Computed values

HSE06+D3(BJ)//r²SCAN+rVV10 run on a 4-atom Fe cluster on monolayer MoS2, lowest form found, unreacted with the surface (remark: the same calculation in r2SCAN+rVV10 missed its lab check; rests on an intact structure that is metastable against reacting with the surface) finished: energy to split into adsorbed clusters of 2 and 2 atoms = 1.64 eV
RPBE run on 4-atom Ni cluster on the TiN(111) surface terminated with a monolayer of NH substituting for the next N layer, lowest form found, unreacted with the surface (remark: the same calculation in r2SCAN+rVV10 missed its lab check; rests on an intact structure that is metastable against reacting with the surface; an idealized termination) finished: energy to split into adsorbed clusters of 2 and 2 atoms = 2.44 eV